We ran PBEsol on Ge₂PbSiN₄ in I4̄ and found that its formation energy per atom is 0.0 eV/atom.
When ZrSiC₂ in P6₃mc is calculated with PBE, the me* is 0.23 m0.